Computed values

rev-vdW-DF2 predicts that CH<sub>3</sub>CH(CH<sub>3</sub>)OH(ads) → CH<sub>3</sub>CH(CH<sub>3</sub>)O(ads) + H(ads) on Ir(111) at a PF<sub>3</sub> precoverage of 2.9 nm⁻² (1.03 nm² surface supercell) has a O-H distance in the transition state (breaking bond) of 1.49 Å, a magnitude of the transition state's imaginary frequency (rigid slab) of 831 cm-1, a net Bader charge on the adsorbate in the transition state of -0.15 e and a zero-point correction to the forward barrier of -0.21 eV.
HSE06 gives the Si<sub>i</sub> defect in ordered AlSb<sub>0.5</sub>As<sub>0.5</sub> (space group P-4m2) (atomically ordered alloy) (remark: a lower state may be missing; spin-orbit coupling matters here, and is left out; this method missed its lab check) a transition level above valence band (+2/0) of 0.90 eV and a transition level below conduction band (+2/0) of 0.44 eV.